DFT results

SevenNet-l3i5 (machine-learned potential) predicts that SnGe2S3 (space group P-3m1) has a bulk modulus B_0 of 59 GPa.

PET-MAD-S 1.6 (machine-learned potential) gives GaCuPCl (space group No. 160) (+4.5% uniaxial deformation along [0001]) a minimum optical phonon frequency ω_min at the Γ point (imaginary modes negative) of 41.66 cm^-1.